Computed values

Crystal  Case  Theory  Remark  Result
gaseous VCp2  name: bis(cyclopentadienyl)vanadium  binary-encounter-Bethe (BEB) theory on Hartree-Fock orbitals with an ωB97M-V threshold  not checked against measurements; Hartree-Fock's electronic state may differ from DFT's  peak total electron-impact ionization cross section 25.9 Å²; electron energy at the peak of the ionization cross section 72 eV
gaseous WO2(OH)  name: hydroxodioxotungsten  binary-encounter-Bethe (BEB) theory on Hartree-Fock orbitals with an ωB97M-V threshold  not checked against measurements; Hartree-Fock's electronic state may differ from DFT's  peak total electron-impact ionization cross section 8.13 Å²; electron energy at the peak of the ionization cross section 94 eV
gaseous TiOI2  name: diiodooxotitanium  binary-encounter-Bethe (BEB) theory on Hartree-Fock orbitals with an ωB97M-V threshold  not checked against measurements; Hartree-Fock's electronic state may differ from DFT's  peak total electron-impact ionization cross section 14.1 Å²; electron energy at the peak of the ionization cross section 62 eV
gaseous PMe2(NEt2)  name: (diethylamino)dimethylphosphine  binary-encounter-Bethe (BEB) theory on Hartree-Fock orbitals with an ωB97M-V threshold  not checked against measurements  peak total electron-impact ionization cross section 22.3 Å²; electron energy at the peak of the ionization cross section 72 eV
gaseous Ta(NMe2)2  name: bis(dimethylamido)tantalum  binary-encounter-Bethe (BEB) theory on Hartree-Fock orbitals with an ωB97M-V threshold  not checked against measurements; Hartree-Fock's electronic state may differ from DFT's  peak total electron-impact ionization cross section 21.3 Å²; electron energy at the peak of the ionization cross section 70 eV
gaseous Zn(CH2tBu)Cl  name: chloro(neopentyl)zinc  binary-encounter-Bethe (BEB) theory on Hartree-Fock orbitals with an ωB97M-V threshold  not checked against measurements  peak total electron-impact ionization cross section 18.7 Å²; electron energy at the peak of the ionization cross section 76 eV
gaseous i-C3F7I  name: heptafluoro-2-iodopropane  binary-encounter-Bethe (BEB) theory on Hartree-Fock orbitals with an ωB97M-V threshold  not checked against measurements  peak total electron-impact ionization cross section 14.4 Å²; electron energy at the peak of the ionization cross section 102 eV
gaseous CF3COMe  name: 1,1,1-trifluoroacetone  binary-encounter-Bethe (BEB) theory on Hartree-Fock orbitals with an ωB97M-V threshold  -  peak total electron-impact ionization cross section 9.30 Å²
gaseous AlH(OEt)  name: ethoxohydridoaluminium  binary-encounter-Bethe (BEB) theory on Hartree-Fock orbitals with an ωB97M-V threshold  not checked against measurements  peak total electron-impact ionization cross section 10.3 Å²; electron energy at the peak of the ionization cross section 71 eV
gaseous Hf(SH)  name: (sulfanyl)hafnium  binary-encounter-Bethe (BEB) theory on Hartree-Fock orbitals with an ωB97M-V threshold  not checked against measurements; its ionization threshold is unsure; Hartree-Fock's electronic state may differ from DFT's  peak total electron-impact ionization cross section 10.3 Å²; electron energy at the peak of the ionization cross section 52 eV
gaseous AlCl(NH3)  name: amminechloroaluminium  binary-encounter-Bethe (BEB) theory on Hartree-Fock orbitals with an ωB97M-V threshold  not checked against measurements  peak total electron-impact ionization cross section 10.1 Å²; electron energy at the peak of the ionization cross section 60 eV
gaseous Mo(EtCp)2  name: bis(ethylcyclopentadienyl)molybdenum  binary-encounter-Bethe (BEB) theory on Hartree-Fock orbitals with an ωB97M-V threshold  not checked against measurements; Hartree-Fock's electronic state may differ from DFT's  peak total electron-impact ionization cross section 37.8 Å²; electron energy at the peak of the ionization cross section 72 eV
gaseous Ru(chd)  name: (1,3-cyclohexadiene)ruthenium  binary-encounter-Bethe (BEB) theory on Hartree-Fock orbitals with an ωB97M-V threshold  not checked against measurements; Hartree-Fock's electronic state may differ from DFT's  peak total electron-impact ionization cross section 22.4 Å²; electron energy at the peak of the ionization cross section 70 eV
gaseous FNO  name: nitrosyl fluoride  binary-encounter-Bethe (BEB) theory on Hartree-Fock orbitals with an ωB97M-V threshold  not checked against measurements  peak total electron-impact ionization cross section 3.63 Å²; electron energy at the peak of the ionization cross section 116 eV
gaseous C2F3  name: trifluorovinyl radical  binary-encounter-Bethe (BEB) theory on Hartree-Fock orbitals with an ωB97M-V threshold  -  peak total electron-impact ionization cross section 5.76 Å²
gaseous Zr(MeCp)2  name: bis(methylcyclopentadienyl)zirconium  binary-encounter-Bethe (BEB) theory on Hartree-Fock orbitals with an ωB97M-V threshold  not checked against measurements; Hartree-Fock's electronic state may differ from DFT's  peak total electron-impact ionization cross section 32.9 Å²; electron energy at the peak of the ionization cross section 70 eV
gaseous TaF5(py)  name: pentafluoro(pyridine)tantalum  binary-encounter-Bethe (BEB) theory on Hartree-Fock orbitals with an ωB97M-V threshold  not checked against measurements; Hartree-Fock's electronic state may differ from DFT's  peak total electron-impact ionization cross section 17.9 Å²; electron energy at the peak of the ionization cross section 102 eV
gaseous Ru(CO)(N2)  name: carbonyl(dinitrogen)ruthenium  binary-encounter-Bethe (BEB) theory on Hartree-Fock orbitals with an ωB97M-V threshold  not checked against measurements; Hartree-Fock's electronic state may differ from DFT's  peak total electron-impact ionization cross section 11.6 Å²; electron energy at the peak of the ionization cross section 83 eV
gaseous Ir(iPr-amd)(CO)  name: carbonyl(N,N'-diisopropylacetamidinato)iridium  binary-encounter-Bethe (BEB) theory on Hartree-Fock orbitals with an ωB97M-V threshold  not checked against measurements; Hartree-Fock's electronic state may differ from DFT's  peak total electron-impact ionization cross section 33.2 Å²; electron energy at the peak of the ionization cross section 78 eV
gaseous SiOClBr  name: bromochlorooxosilicon  binary-encounter-Bethe (BEB) theory on Hartree-Fock orbitals with an ωB97M-V threshold  not checked against measurements  peak total electron-impact ionization cross section 10.1 Å²; electron energy at the peak of the ionization cross section 76 eV
gaseous Ru(EtCp)Et  name: ethyl(ethylcyclopentadienyl)ruthenium  binary-encounter-Bethe (BEB) theory on Hartree-Fock orbitals with an ωB97M-V threshold  not checked against measurements; Hartree-Fock's electronic state may differ from DFT's  peak total electron-impact ionization cross section 27.9 Å²; electron energy at the peak of the ionization cross section 74 eV
gaseous BCl(AsH3)  name: (arsine)chloroboron  binary-encounter-Bethe (BEB) theory on Hartree-Fock orbitals with an ωB97M-V threshold  not checked against measurements  peak total electron-impact ionization cross section 10.4 Å²; electron energy at the peak of the ionization cross section 62 eV
gaseous MoCl2(CO)2  name: dicarbonyldichloromolybdenum  binary-encounter-Bethe (BEB) theory on Hartree-Fock orbitals with an ωB97M-V threshold  not checked against measurements; Hartree-Fock's electronic state may differ from DFT's  peak total electron-impact ionization cross section 15.4 Å²; electron energy at the peak of the ionization cross section 80 eV
gaseous ZrCl2(OiPr)  name: dichloro(isopropoxo)zirconium  binary-encounter-Bethe (BEB) theory on Hartree-Fock orbitals with an ωB97M-V threshold  not checked against measurements; Hartree-Fock's electronic state may differ from DFT's  peak total electron-impact ionization cross section 19.2 Å²; electron energy at the peak of the ionization cross section 76 eV